DFT results

Formula; Symmetry; Case; Theory; Remark; Result
aqueous etch step in which H2O, aided by the F⁻ ion, breaks the Si-Ge bond of the SiGe model cluster SiH₂(GeH₃)-GeH₃; -; 3 further explicit waters, etchant at 1 mol/L, direct path with no adduct; ωB97M-V/C-PCM//B3LYP-D4; this method missed its lab check; "ΔGRC relative to isolated reactants (T = 25 °C) 40.9 kJ/mol; Gibbs free energy change from the separated reactants to the bond-cleaved intermediate bearing a new group on the central atom at 25 °C 62.8 kJ/mol; G_rel of the 2nd TS (H transfer, 25 °C, reference: reactants at infinite separation) 80.4 kJ/mol; G(product complex) − G(separated reactants) at 25 °C -24.0 kJ/mol"
pristine Mo(110); -; Ru atom (bonded to 8 C, and to Mo of the surface) of intact adsorbed RuCpEt(CO)2, coverage 0.89 per nm²; RPBE ΔSCF on r2SCAN+rVV10 geometries; "not checked against measurements; less sure for a transition metal in a compound"; core-level Ru 3d5/2 binding-energy shift (relative to Ru bonded to 8 C in gaseous RuCpEt(CO)2, after adding the adsorbate-free surface's work function) -2.08 eV
amorphous SiO2 with 4.1 OH per nm²; -; "etch step (*O)SiF3 + HF(g) → *OH + SiF4(g) (HF breaking the last Si-O back bond, with a neighbouring group of the surface as the proton's relay; once the site has reacted with 1 HF), at a site where one Si atom starts bonded to F at 1.56, F at 1.57, F at 1.57, O at 1.59 Å, 1.45 nm² cell"; ωB97M-V//r2SCAN+rVV10; "r2SCAN+rVV10 missed its lab check on barriers; a higher saddle may lie on the way; a lower path may exist; one patch of a glass that a learned potential made; one site of one small amorphous model; the saddle covers only a later part of the step; the saddle covers only part of the step; the surface is metastable, as it has a lower form"; ETS − E_products(ads) 2.04 eV
Cl loss from TiCl₃* to give TiCl₂* and Cl* on the Si-terminated (111) facet of C54-type TiSi₂ already carrying 13.2 Si adatoms per nm²; -; 1.36 nm² cell; RPBE//rev-vdW-DF2; "the surface itself rearranges; an adsorbed state may be short-lived; the search may have missed a lower arrangement of the layer"; transition-state energy relative to the separately adsorbed products 1.23 eV
hexagonal Ba₅Ga₅Pb; No. 187; r2SCAN structure; r2SCAN + SOC + Boltzmann transport with a constant mean free path; "the same calculation in r2SCAN missed its lab check; may not be converged"; "normal Hall coefficient at 295 K (low field along a, negative for n-type conduction) 14.1 ×10⁻¹⁰ m³/C; 295 K low-field ordinary Hall coefficient (B along c, electrons negative, holes positive) -4.01 ×10⁻¹⁰ m³/C; directional mean of the ordinary Hall coefficient for ωcτ ≪ 1 at 295 K (RH < 0 for electrons) 8.04 ×10⁻¹⁰ m³/C"
electron ionization of gaseous Ru(CO)₄(PH₃) with neutral loss of Ru(CO)₃(PH₃) to leave CO⁺ and 2 free electrons; -; -; r2SCAN-D4//ωB97X-D3(BJ); not checked against measurements; thermodynamic threshold energy at 0 K 15.37 eV
3C-SiC; F-43m; interstitial N, neutral, 1 unpaired electron, 1e20 defects/cm³; HSE06 (partly with r2SCAN force constants) + T-matrix and Boltzmann transport; "the same calculation in r2SCAN missed its lab check; leaves out scattering by the defect's spin or reorientation; from a small supercell, whose images affect the defect strongly"; "mean phonon-defect scattering rate τ⁻¹ at 2 THz from the force-constant perturbation VK alone 0.34 ns⁻¹; mean phonon-defect scattering rate τ⁻¹ at 3 THz from the force-constant perturbation VK alone 2.2 ns⁻¹; mean phonon-defect scattering rate τ⁻¹ at 4 THz from the force-constant perturbation VK alone 11 ns⁻¹; mean phonon-defect scattering rate τ⁻¹ at 6 THz from the force-constant perturbation VK alone 190 ns⁻¹; mean phonon-defect scattering rate τ⁻¹ at 8 THz from the force-constant perturbation VK alone 110 ns⁻¹; mean phonon-defect scattering rate τ⁻¹ at 12 THz from the force-constant perturbation VK alone 70 ns⁻¹"
amorphous InGaZnO₄ cooled from the melt at 270 K/ps; -; "O atom (neighbours Ga at 1.87 Å (which has 4 O), In at 2.12 Å (4 O), In at 2.16 Å (5 O); 2.61 Å from the defect) at an O vacancy holding one H (charge +1; as H on metal; the missing O was bonded to 2 In, 1 Ga and 1 Zn; nearest metals Ga at 1.8 Å, In at 2.2 Å, In at 2.3 Å, Zn at 2.4 Å and In at 3.6 Å)"; HSE06 on r2SCAN geometries; "such values missed their lab check; a learned potential made the glass"; "¹⁷O C_Q 7.10 MHz; η (EFG) 0.18"